Calculated properties

With RPBE//r2SCAN+rVV10, we obtain for the etch step *OH + *OH → *O + H2O(g) (H2O forming from OH and a neighbouring OH; once the site has reacted with 2 HCl) on bare rutile SnO2(110) (1.29 nm² cell) (remark: not checked against measurements; sensitive to the slab's thickness; the initial surface may have a lower form) an energy change on reaction to the separated products of 2.52 eV and a ΔEr with products still adsorbed of 1.37 eV.
Calculations on an O atom (bonded to 2 In and 1 Zn; 3.18 Å from the defect) at interstitial H (charge +1; as a hydroxyl; nearest metals In at 2.6 Å, Zn at 2.6 Å, In at 2.6 Å, In at 2.7 Å and In at 3.2 Å) in amorphous ternary oxide containing indium and zinc in a mole ratio of 1 to 1 with r²SCAN (remark: not checked against measurements; a learned potential made the glass; without the cell's charged background, about 0.2 eV higher per unit of positive charge; with the core hole its sign may differ) yield an initial-state O 1s core-level binding energy shift relative to the O average in the defect-free film of -0.25 eV and an initial-state O 1s core-level binding energy shift relative to the same atom in the defect-free structure of -0.21 eV.
With RPBE ΔSCF on r2SCAN+rVV10 geometries, we obtain for a Ti atom (in C9H24N3Ti; bonded to 3 N, and to 2 Si and Ti of the surface) of reacted Ti(NEtMe)4 (split into C9H24N3Ti (on Si and Ti) and C3H8N (on Ti)) on bare C54-TiSi2(001) (coverage 0.64 per nm²) (remark: its lab check passed, but had no case like this; the thin slab distorts; the surface is metastable, as it has a lower form; its calibration, in a metal, may not carry over; other products may be lower; less sure for a transition metal in a compound) a Ti 2p3/2 BE (vs. EF, one-point calibration to experiment) of 454.72 eV.
Calculations on the vacancy–Ti complex (V_In–Ti_In) in bixbyite In2O3 [Ia-3] (In sites with 6 O ligands, mean bond length 2.18 Å, and 6 O ligands, mean bond length 2.19 Å, net spin moment 2 μB when the charge is +2 and 1 μB when it is +1) with r²SCAN (remark: the same atoms are lower as another defect; one charge would lose its carrier to a band; such energies were too low in their lab check) yield an Eem for electron capture at q = +2 (vertical, if radiative) of 1.07 eV.
With r2SCAN ΔSCF, we obtain for the Sr–N complex (Sr_Hf–N_O) in baddeleyite-type HfO2 (charge +3, on the O site with 3 Hf at 2.04 to 2.14 Å, atom: Sr with 8 O at 2.18 to 3.05 Å and 1 N at 2.71 Å, part of the defect) (remark: such values missed their lab check, which had only other elements) a Sr 3d BE shift referenced to the strontium-on-hafnium defect with charge -2 of 3.15 eV, an initial-state contribution to the Sr 3d core-level shift relative to substitutional Sr on the Hf site in charge state -2 of 3.16 eV and a final-state contribution to the Sr 3d core-level shift relative to Sr on the Hf site in charge state -2 of -0.01 eV.
With r2SCAN+rVV10, we obtain for the band of the symmetric C-H stretch of CH3 bonded to O (one mode per cell) at the reacting site after the step O-H* + SiMe3(OMe) → O-SiMe2(OMe)* + CH4 on amorphous SiO2 with 4.1 OH/nm² (1.5 nm² supercell) (remark: not checked against measurements; one small patch, and a learned potential made the glass; the product may have lower forms) an IIR per cell (E ⊥ surface) of 0.5 km/mol.
With r2SCAN+rVV10, we obtain for V_O near the a-Al2O3/1L-WSe2 interface (d = 5.8 Å from interface 1 into a-Al2O3, local coordination 4 × Al) (remark: one site in one model; an unsure charge correction; a lower structure may be missing; the same calculation in HSE06 missed its lab check) a U_eff (q = +1) of -1.19 eV.
With CCSD(T)//ωB97X-D3(BJ), we obtain for the gas-phase dissociative electron attachment e⁻ + Mg(NH2)(NEt2) → Mg(NH2) + NEt2⁻ (remark: not checked against measurements) a thermochemical threshold Eth(0 K) of 2.41 eV.
With r2SCAN+rVV10//rev-vdW-DF2, we obtain for the dissociation of adsorbed Ta(CH3O)4 into adsorbed Ta(CH3O)3 and CH3O on Al-terminated Al3Ta(110) with 10.8 preadsorbed O atoms per nm² (1.4 nm² surface supercell) (remark: the same calculation in rev-vdW-DF2 missed its lab check on clean surfaces' barriers; the layer has a lower arrangement that the search missed; the barrier may be too high, as the path starts above the reactants' lowest state; the saddle has no imaginary mode on a rigid slab; the surface itself rearranges; counts from the reactant's rearranged layer; the barrier may be too low, as DFT didn't follow the whole path) a change in transition-state energy from the clean surface, with both energies relative to the gas of -0.28 eV.
Calculations on near-interfacial H_i defect in an a-La2O3/a-SiO2 stack (in a-La2O3 1.6 Å from interface 2, nearest neighbours 1 La + 1 O when q = +1, 4 La when q = -1, EF set at the a-La2O3 valence-band edge, reference H2 molecules) with HSE06 (remark: one site in one model; includes a wider rearrangement of the stack; not converged with the cell's size; its depth differs with its charge; not checked against measurements) yield an E_f (q = -1) of 3.03 eV.
With LAK on r2SCAN geometries, we obtain for heavily sodium-doped ZnTe (F-43m, 1.1×10²¹ dopant atoms/cm³ on 6.25% of the zinc sites) (non-SOC calculation, ordered array of charge-neutral dopants, undoped r2SCAN+rVV10 cell parameters) (remark: not checked against measurements) a doping-induced valence band edge shift (aligned at the host cores) of 0.113 eV, a fraction of spectral weight preserved at the valence band edge of 94 %, a fraction of the valence band edge state on sodium of 0.2 %, a ΔEC on doping (host-core aligned) of 0.133 eV, a fraction of spectral weight preserved at the conduction band edge of 87 % and a Na character at the bottom of the conduction band of 0.1 %.
With r²SCAN, we obtain for a substitutional Ca impurity at the Mo site in cubic Mo3Si [Pm-3n] a net Bader charge of calcium of 1.00 e, a magnetic moment on the Ca atom of 0 μ_B, a trace of the relaxation volume tensor of 6.5 Å^3, a d_min(Ca-Mo) of 2.47 angstrom and a d_min(Ca-Si) of 2.77 angstrom.